First-principles data

| Crystal | Theory | Remark | Shortest adsorbate-to-substrate N–Mo bond distance [Å] | Shortest adsorbate-to-substrate O–Mo bond distance [Å] | r(N–O) within the adsorbate [Å] |
|---|---|---|---|---|---|
| Mo(321) with adsorbed NO | rev-vdW-DF2 | some starts fell apart, so it may be short-lived | 2.01 | 2.00 | 1.40 |